Simulation summary

1. amorphous In-Ga-Zn oxide (In:Ga:Zn = 1:3:2), O atom (of those within 4 Å) whose 1s level changes most at an O vacancy (charge +2): r2SCAN with half a core hole (remark: such values missed their lab check; a learned potential made the glass; some sites include a lasting rearrangement of the glass) site-averaged O K-edge XANES onset energy (16 sites, 0.25 Mb cross-section criterion, 1 eV broadening, energy scale aligned with the measured ZnO peak) 532.15 eV, O K-edge onset (σ = 0.25 Mb, 1 eV broadening, calibrated to expt. ZnO peak, min. of 16 sites) 531.40 eV, maximum O K-edge absorption onset over 16 sites (cross-section threshold 0.25 Mb, 1 eV broadening, calibrated to the measured ZnO peak) 532.90 eV, 1σ spread in the O K-edge onset energy across 16 sites 0.44 eV, mean E_onset at the O K edge (5 sites bonded to 2 Ga + 1 Zn, threshold 0.25 Mb, broadening 1 eV, calibrated to expt. ZnO peak) 532.07 eV, ⟨E_onset⟩ of the O K edge (mean of 3 sites coordinated to 3 Ga, σ_abs = 0.25 Mb, broadening 1 eV, aligned to exp. ZnO peak) 532.43 eV
2. amorphous InGaZnO₄, O atom (neighbours Ga at 1.87 Å (which has 4 O), Zn at 1.89 Å (4 O), Zn at 1.96 Å (4 O); 2.54 Å from the defect) at an O vacancy (charge 0; the missing O was bonded to 1 In and 3 Zn; nearest metals In at 1.6 Å, Zn at 1.8 Å, Zn at 2.2 Å, Zn at 2.6 Å and In at 3.2 Å), spectral broadening 1 eV, measured ZnO peak used as the energy calibration standard: r2SCAN with a full core hole (remark: such values missed their lab check; a learned potential made the glass) O K-edge absorption onset at a cross section of 0.25 Mb 532.06 eV, O K-edge XAS centroid (528–548 eV) 538.83 eV, position of the 1st of 4 absorption peaks at the O K edge 533.6 eV, O K-edge photoabsorption peak location (no. 2 of 4) 538.4 eV, O K-edge XANES peak position (peak 3 of 4) 542.8 eV, O K-edge NEXAFS peak position (4th of 4) 545.4 eV